DFT results

Cs4Mg2Pb2As3P (Fmm2) by WC (remark: doubtful: it includes the strain energy of another functional's geometry) → energy of mixing from Cs2MgPbP2 and Cs2MgPbAs2 in the P-4m2 structure 1.471 meV/atom